Computed values

Task: estimate the r2SCAN on r2SCAN+rVV10 geometries result for a free-standing (111) slab of polar orthorhombic (Pca21) ZrO2 with 6 cation layers (P along [001], 1×2 supercell, 2 each of OH⁻ on the (+) polar surface and H⁺ on the (−) polar surface, Zr-site doping with 2 Y plus 1 O vacancy per 92 Å² supercell, Y in cation layer 1 counted from the (−) surface) (remark: not checked against measurements; includes a lasting rearrangement of the host; sensitive to the arrangement of H).
Answer: ΔE_vac(doped) − ΔE_vac(undoped) with ΔE_vac taken as positive minus negative polar face 0.41 eV

Task: estimate the r2SCAN on r2SCAN+rVV10 geometries result for a free-standing wurtzite (P6_3mc) AlN(0001) slab with 7 cation layers (2×2 cell (33 Å²), OH⁻ on the +P face and H⁺ on the −P face, 3 each, 1 Y-for-Al substitution(s) in the outermost cation layer at the +P surface) (remark: not checked against measurements; includes a lasting rearrangement of the host; sensitive to the arrangement of H).
Answer: ΔE_vac(doped) − ΔE_vac(undoped) with ΔE_vac taken as positive minus negative polar face -0.14 eV

Q: What does r2SCAN on r2SCAN+rVV10 geometries give for a free-standing (001) slab of polar orthorhombic (Pca21) ZrO2 with 6 cation layers (polarization along c, 1×2 surface cell, positive and negative polar surfaces bearing 2 OH⁻ and 2 H⁺ respectively, Dy-doped (2 on Zr sites, with 1 O vacancy, per 53 Å² cell), dopants in the surface cation layer on the positive side) (remark: not checked against measurements; includes a lasting rearrangement of the host; sensitive to the arrangement of H)?
A: The ΔE_vac(doped) − ΔE_vac(undoped) with ΔE_vac taken as positive minus negative polar face is 0.25 eV.

Task: estimate the r2SCAN on r2SCAN+rVV10 geometries result for a free-standing (-111) film of 6 cation layers cut from monoclinic (P21/c) Hf0.5Zr0.5O2 (Hf and Zr in alternate planes, with 2 H2O taken up on each face, doped with 1 Si for Hf per 44 Å² cell, dopants in the middle layers) (remark: not checked against measurements; sensitive to the arrangement of H; its sign can depend on which middle layer the dopants took).
Answer: vacuum-level shift on doping at the face where the level was initially higher minus that at the face where it was initially lower -0.48 eV

Q: What does r2SCAN on r2SCAN+rVV10 geometries give for a free-standing (111) slab of polar orthorhombic (Pca21) HfO2 with 6 cation layers (polar axis c, with 1 × (OH⁻ added on the positive face and H⁺ added on the negative face), doped with 1 Ti for Hf per 45 Å² cell, dopants in the outermost cation layer at the polarization's positive face) (remark: not checked against measurements; sensitive to the arrangement of H)?
A: The ΔE_vac(doped) − ΔE_vac(undoped) with ΔE_vac taken as positive minus negative polar face is 0.02 eV.